formula  space group  case  theory  remark  result
tetragonal Rb2PdF5  P4/mmm  neutral vacancy on the F sublattice (V_F) (6-fold site), 32-atom supercell  DFT-r2SCAN  -  average outward movement of the atoms coordinating the defect site -0.229 Å; maximum host-atom displacement 0.229 Å
orthorhombic SrCaAuAl  Amm2  (010) face, film thickness 6.5 Å  DFT-HSE06  doubtful  density of electronic states g(E) within roughly 0.2 eV on either side of the Fermi level 0.750 states/eV per atom